Computed values

The etch step (*O)3Si(SH) + HCl(g) → (*O)3SiCl + H2S(g) (HCl replacing SH) on α-cristobalite SiO2(101) slab terminated by 4.9 single Si–OH groups per nm² of surface (simulation box with 1.63 nm² in-plane area) was studied in HSE06-D3(BJ)//r2SCAN+rVV10 with a CCSD(T) cluster correction (remark: r2SCAN+rVV10 missed its lab check on barriers; a higher saddle may lie on the way; a lower path may exist; the saddle covers only a later part of the step), where its ΔE‡ relative to the adsorbed reactants equals 1.31 eV, its TS energy relative to isolated reactants equals 1.04 eV and its effective barrier (largest energy rise from an earlier to a later state along the pathway, including desorption) equals 1.35 eV. Within rev-vdW-DF2//r2SCAN+rVV10, the reaction H* + H* → H2(g) (recombinative desorption) at two neighbouring top atoms (Si-H and Si-H) on H-passivated Si(111) (slab model with a 1.15 nm² lateral cell) (remark: r2SCAN+rVV10 missed its lab check on barriers) is found to have a reaction barrier of 2.20 eV, a ΔE‡_rev (adsorbed products) of -0.02 eV and an overall reaction barrier, maximum energy rise from any state to a subsequent state, including product desorption of 2.28 eV.